First-principles data

| crystal | space group | functional | lattice constant a [Å] | lattice constant c [Å] | density [g/cm³] | mean distance to the nearest neighbour [Å] | shortest distance from Sn to its first shell of neighbours [Å] | longest distance from Sn to its first shell of neighbours [Å] |
|---|---|---|---|---|---|---|---|---|
| trigonal ZrSnS3Se | P3m1, No. 156 | r2SCAN+D3(BJ) | 3.695 | 12.02 | 4.500 | 2.588 | 2.578 | 2.579 |